With r2SCAN+rVV10 with HSE06 band edges, we obtain for Pt2Si (101) on CuBS2 (110) (remark: this method failed a lab check: a barrier's change between two metals on one substrate) an electron barrier of 1.53 eV and a hole barrier of 1.20 eV.
With r2SCAN+rVV10, we obtain for TiN (100)/ZnAl2Se4 (100) (remark: this method failed a lab check: work of separation) a work of separation of 0.34 J/m².